With PBEsol, we obtain for the vacancy-lanthanum pair (VB–LaB) in cubic BN (boron nitride) (F-43m) (at the global minimum of its migration energy profile) (remark: not checked against measurements) a lowest principal value of the elastic dipole tensor for q = -3, E_F = E_VBM (positive = expansive) of 29.7 eV, an intermediate principal value of the elastic dipole tensor (positive = expansive) for charge state -3, Fermi level at the VBM of 66.5 eV and a highest elastic dipole principal value for the defect with charge -3, Fermi level at the top of the valence band (expansion positive) of 78.9 eV.
With r²SCAN, we obtain for Ga on Si's site next to S on O's site in alpha-quartz SiO2 (P3221) (in its lowest form at each charge) (remark: not checked against measurements) a lowest principal value of the elastic dipole tensor for q = -1, E_F = E_VBM (positive = expansive) of 3.5 eV, an intermediate principal value of the elastic dipole tensor (positive = expansive) for charge state -1, Fermi level at the VBM of 5.6 eV and a highest elastic dipole principal value for the defect with charge -1, Fermi level at the top of the valence band (expansion positive) of 12.6 eV.